Simulation summary

At the HSE06 level, an In substitutional on Mg in tetragonal MgLaY (I4mm) (1 of 9 replaced) shows a substitution energy of -0.94 eV.
At the HSE06 level, cubic manganese pyroantimonate (Fd-3m) (remark: not the ground state) shows a calculated largest energy gap near the Fermi level of 1.417 eV, a calculated highest occupied to lowest unoccupied eigenvalue gap of 1.417 eV and a maximum local spin moment of 4.507 μB.
According to r²SCAN, Al substituting for Ge (5-fold site) in CaZn4Ge3 (P4/mmm) (1 in 12) has a mean density of states in a window of roughly ±0.4 eV centred on EF of 0.174 states/eV per atom.
According to PBEsol, a C substitutional on Se in zincblende cadmium selenide (1 of 16 replaced) (remark: doubtful: the moment doesn't fit the electron count, so bands are partly filled on this k-mesh) has a cell spin magnetic moment of 0.889 μB and a maximum local spin moment of 0.305 μB.
According to HSE06, Ga substituting for Si (site 4 of 4) in CoPd3Si4 (Pm) (1 in 16) has a mean density of states in a window of roughly ±0.4 eV centred on EF of 0.171 states/eV per atom.
According to r²SCAN, a neutral Br vacancy in Rb2VCl5Br (I4mm) (36-atom cell) has an average outward movement of the atoms coordinating the defect site of 0.402 Å and a largest atomic shift in the host crystal of 0.402 Å.
At the PET-MAD-S 1.6 (machine-learned potential) level, a neutral Al interstitial in RuAl5 (I4/mcm) (24-atom cell, Ru-rich) shows a ΔEf of 1.35 eV.
According to N12-SX, an orthorhombic PtGeS(100) slab (Pca21) (film thickness 11.7 Å) has an electron affinity (EA) of 4.53 eV.
At the HSE12s level, the (110) surface of YScZnIn (F-43m) (5.0 Å film) (remark: doubtful: it includes the strain energy of another functional's geometry) shows a surface energy σ of 1.11 J/m2.
According to PET-OMat-S (machine-learned potential), monoclinic Li2Ba2ZrS5 (C2/m) has a lowest optical-branch frequency at the BZ center (negative for an imaginary mode) of -49.68 cm-1.
According to LDA, a neutral In-on-As antisite (next to 2 B) in InB5P3As3 (Cm) (36-atom cell) has a mean density of states in a window of roughly ±0.4 eV centred on EF of 0.046 states/eV per atom.
According to LDA, the (010) surface of Ba2ZnAl2 (Immm) (13.7 Å film) (remark: doubtful: it includes the strain energy of another functional's geometry) has a surface energy σ of 0.74 J/m2.
At the PBEsol level, monoclinic In5GaAs2Sb4 (Pm) shows a mean density of states in a window of roughly ±0.4 eV centred on EF of 0.485 states/eV per atom.
At the r2SCAN+D3(BJ) level, orthorhombic ZrTaNb4W2S16 (Amm2) shows a mean density of states in a window of roughly ±0.4 eV centred on EF of 0.459 states/eV per atom and an enthalpy of mixing ΔH_mix from the Pmm2 end members TaNb2WS8 and ZrNb2WS8 of 0.177 meV atom⁻¹.
According to LDA, a neutral S vacancy in spinel mercury indium sulfide (relative to the pure elements, supercell of 28 atoms) (remark: doubtful: it includes the strain energy of another functional's geometry) has a ΔEf of 1.93 eV.
According to r²SCAN, a rhombohedral Sc4Cu2ZnAl(11-20) slab (R-3m) (film thickness 9.3 Å) has a work function φ of 3.70 eV.
At the PBEsol level, tetragonal Rb2HgGeSe4 (I-42m) (remark: without LO-TO splitting) shows a top zone-centre optical mode of 264 cm-1.
At the PBEsol level, a Cd substitutional on Cu in θ-Al2Cu (Cd doping level: 12.5%) shows a mean density of states in a window of roughly ±0.4 eV centred on EF of 0.330 states/eV per atom.
According to r²SCAN, Sn substituting for Ir in A15 V3Ir (Pm-3n) (1 in 8) has a unit cell dimension a of 4.778 Å, an average distance from the dopant site to its 12 nearest neighbors of 2.735 Å and a per-atom volume change ΔV/V0 of 1.386 %.
According to r²SCAN, the (100) surface of VTaC2 (C2/m) (12.9 Å film) has a surface energy σ of 1.49 J/m2.
At the PET-OMat-S (machine-learned potential) level, tetragonal ScFe4As2 (P42/mnm) shows a formation energy per atom of -0.40 eV per atom.
At the r²SCAN level, a Lu substitutional on Sc in cubic CaScZn4 (F-43m) (1 of 4 replaced) shows a mean density of states in a window of roughly ±0.4 eV centred on EF of 0.467 states/eV per atom.
According to revTPSS, monoclinic In3Ga3S2Te4 (Cm) has an electron effective mass m* of 0.33 m₀.
At the rMS-RPBEl level, a neutral Ga vacancy (site 1 of 3) in Mg6Ga5Al (Immm) (36-atom cell, from the pure elements) (remark: doubtful: it includes the strain energy of another functional's geometry) shows a ΔEf of 0.80 eV.